According to r2SCAN, Pd4Au5Zn2 [P2/m] has a colour CIELAB (L*) of 80, a colour CIELAB (a*) of 0.00, a colour CIELAB (b*) of 4 and a colour CIELAB (C*) of 4.
At the r²SCAN shifted to the HSE06 gap level, RbGdSe2O8 [C2/m] shows an onset of direct absorption at 1 per μm of 6.44 eV, a calculated onset above band gap of 0.35 eV, an onset of direct absorption at 10 per μm of 7.03 eV, a direct absorption at 589 nm of 0.00 per μm and an efficiency of an ideal solar cell 0.5 μm thick by direct absorption of 0.0 %.
According to r²SCAN+rVV10, Bi2TlLiCs2 [Ibam] has a quadrupole coupling size (Li) of 0.057 MHz, a highest NQR line (Li) of 0.029 MHz, a field gradient Vzz (Tl) of 7.49 ×10²¹ V/m², a field gradient's asymmetry (Tl) of 0.16, a field gradient Vzz (Bi) of -63.2 ×10²¹ V/m² and a field gradient's asymmetry (Bi) of 0.19.
According to r2SCAN, FeMg2BaH8 [P-3m1] has an electrons per atom (filled shells, Ba 5p) of 6.0, a band centre from the valence band top (filled shells, Ba 5p) of -12.40 eV, an electrons per atom (filled shells, Fe 3d) of 7.3, a band centre from the valence band top (filled shells, Fe 3d) of -0.89 eV, an electrons per atom (filled shells, H 1s) of 1.5 and a band centre from the valence band top (filled shells, H 1s) of -3.38 eV.
At the r2SCAN level, NaCaBeSi2O6F [P212121] shows an energy of formation of -3.15 eV/atom.
At the r2SCAN level, Rh4LaO8 [C2/m] shows a field gradient Vzz (La) of -25.7 ×10²¹ V/m², a field gradient's asymmetry (La) of 0.15, a quadrupole coupling size (La) of 128 MHz and a highest NQR line (La) of 27.3 MHz.
According to r²SCAN+rVV10, CeSb3S6 [P2_1/m] has an electron density of states mass of 0.95 m_e, an effective density of conduction states at 300 K of 2.3e+19 per cm³, a distance to the next conduction band of its spin of 0.36 eV, a distance to the conduction bottom of the other spin of 0.01 eV, a hole mass of 12 m_e and a hole density of states mass of 5.6 m_e.
According to r2SCAN, AlPtRuHf [I-4m2] has a mean Bader basin volume (Hf) of 11.9 Å³, a mean Bader basin volume (Ru) of 20.4 Å³, a mean Bader basin volume (Pt) of 23.4 Å³ and a mean Bader basin volume (Al) of 7.0 Å³.
According to r2SCAN, AlZn2Cu3 [Cmmm] has a permittivity at 633 nm (ε1) of 1.4 and a permittivity at 633 nm (ε2) of 12.
At the r2SCAN level, ReTbB4 [Pbam] shows a field gradient Vzz (Re) of 9.37 ×10²¹ V/m², a field gradient's asymmetry (Re) of 0.49, a quadrupole coupling size (Re) of 439 MHz and a highest NQR line (Re) of 126 MHz.
At the r2SCAN level, RuV2Nb [Fm-3m] shows a states at the Fermi level per eV per atom of its element (Nb 4d) of 0.46, a states at the Fermi level per eV per atom of its element (V 3d) of 0.45 and a states at the Fermi level per eV per atom of its element (Ru 4d) of 0.33.
According to r²SCAN+SOC, CuV2O6 (copper metavanadate) [C2/c] has an orbital moments (spins along [3 0 −1], Cu) of 0.030 μB and an orbital moments (spins along b, Cu) of 0.030 μB.